First-principles data

We ran HSE06 on orthorhombic SrMgZnAl2 in Imm2 (remark: doubtful: it includes the strain energy of another functional's geometry) and found that its formation enthalpy is -0.22 eV per atom.
We ran PBEsol on cubic molybdenum diarsenide (MoAs2) in Fd-3m and found that its formation enthalpy is 0.75 eV per atom.
When trigonal LiLaYC3O9F in P3m1 is calculated with PBEsol, the formation enthalpy is -2.43 eV per atom.
We ran HSE06+D3(BJ) on monoclinic Al4Se3S3 in Cm and found that its formation enthalpy is -1.13 eV per atom.
We ran r2SCAN on rhombohedral ScIn3Se6 in R3 and found that its formation enthalpy is -0.96 eV per atom.
We ran TM on CdBeZn2S4 in P3m1 (remark: doubtful: the cell isn't fully relaxed) and found that its formation enthalpy is -0.74 eV per atom.
We ran GAM on orthorhombic bismuth arsenate (BiAsO4) in Pbcn (remark: doubtful: it includes the strain energy of another functional's geometry) and found that its formation enthalpy is -1.23 eV per atom. In the lab, BiAsO4 (phase not stated) shows a formation enthalpy of -795.21 kJ/mol (298.15 K).
When monoclinic In4PbGe3Te4 in Cm is calculated with HSE06 (remark: doubtful: it includes the strain energy of another functional's geometry), the formation enthalpy is -0.24 eV per atom.
We ran mBEEF on monoclinic CsRbK2Au2Bi2 in Pm and found that its formation enthalpy is -0.54 eV per atom.
When cubic CuSn2 in Fm-3m is calculated with SevenNet-0 (machine-learned potential), the formation enthalpy is 0.02 eV per atom.
We ran r2SCAN+SOC on monoclinic CsSnFBr2 in P2_1/m and found that its formation enthalpy is -1.89 eV per atom.
We ran SG4 on Ge3Si2C in P3m1 and found that its formation enthalpy is 0.34 eV per atom.
We ran LDA on orthorhombic Ti2TaAl9 in Fmmm (remark: doubtful: it includes the strain energy of another functional's geometry) and found that its formation enthalpy is -0.40 eV per atom.
We ran r2SCAN on rhombohedral K3RbCdAs2 in R3m and found that its formation enthalpy is -0.54 eV per atom.
When CaSc2In3 in P4/mmm is calculated with HSE06 (remark: doubtful: it includes the strain energy of another functional's geometry), the formation enthalpy is -0.48 eV per atom.
When KNbTe2 in P-6m2 is calculated with PBEsol, the formation enthalpy is -0.65 eV per atom.